Computed values

Hf3CP (Cmcm) by r²SCAN => average volume per atom 15.9 Å3/atom
Cr (110)/WSe2 monolayer contact by r2SCAN+rVV10 => ideal work of separation (unrelaxed) 1.44 J m⁻², interfacial separation d_int 2.35 angstrom, work function Φ of the contact 4.86 eV, E_vac(with sheet) − E_vac(without sheet) -0.692 eV
HfSiO4 with an Ir overlayer by r2SCAN with HSE06 band edges (remark: a learned potential made the glass; doubtful) => Schottky barrier to the valence band 3.61 eV
Amm2 KNbO3(010) on R3m BaTiO3(11-20) by r2SCAN+rVV10 => interfacial work of separation 2.62 J m⁻², minimum distance across the interface d_min 2.10 angstrom, interfacial dipole energy 0.396 eV
P21/c La2Si2O7(011) on I4mm BaSrTi2O6(100) [perovskite (110)] by r2SCAN+rVV10 => interfacial work of separation 0.950 J m⁻², minimum distance across the interface d_min 2.29 angstrom, interfacial dipole energy -1.45 eV
Hf3B2N2 (P6_3/mmc, #194) by r²SCAN => average volume per atom 10.9 Å3/atom
InAs/Al0.25Ga0.75As0.125Sb0.875 on InP(001) by HSE06 + spin-orbit coupling => conduction band offset (Al0.25Ga0.75As0.125Sb0.875 relative to InAs) 1.09 eV, valence band offset (InAs relative to Al0.25Ga0.75As0.125Sb0.875) -0.505 eV, computed bandgap of InAs 0.319 eV, computed bandgap of Al0.25Ga0.75As0.125Sb0.875 0.906 eV
cubic CaSe (100)/tetragonal CuAlTe2 (110) interface, lattice match 2 by r2SCAN+rVV10 with HSE06 band edges => valence band offset (CaSe relative to CuAlTe2) -1.33 eV, conduction band offset (CaSe relative to CuAlTe2) -0.599 eV
rhombohedral Ni3C (10-14) on tetragonal AlGaAs2 (112) [zincblende (110)] by r2SCAN+rVV10 => minimum distance across the interface d_min 2.26 angstrom, interfacial dipole energy -0.274 eV
cubic CdSe (110)/hexagonal BN (0001) interface by r2SCAN+rVV10 with HSE06 band edges => valence band offset (CdSe relative to BN) 0.630 eV, conduction band offset (CdSe relative to BN) -3.50 eV
Hf2Ta4N3 (P4_2/mnm, #136), (211) surface plane by r²SCAN => work function φ 3.80 eV
hexagonal Tm (0001) on cubic CaSe (100) by r2SCAN+rVV10 => minimum distance across the interface d_min 3.12 angstrom, interfacial dipole energy 1.14 eV
cubic KZnF3 (110)/cubic Ge (110) interface, lattice match 2 by r2SCAN+rVV10 with HSE06 band edges => valence band offset (KZnF3 relative to Ge) -4.71 eV, conduction band offset (KZnF3 relative to Ge) 0.993 eV
hexagonal GaN (11-20)/orthorhombic CaNb2O6 (100) interface by r2SCAN+rVV10 with HSE06 band edges => valence band offset (GaN relative to CaNb2O6) 1.24 eV, conduction band offset (GaN relative to CaNb2O6) -0.845 eV
Hf3Nb2AlSn3 (P6_3/mcm, #193) by r²SCAN => shear modulus 86 GPa, Young modulus 212 GPa
Ta5C4N (I4/m, #87) by r²SCAN => bulk modulus B 331 GPa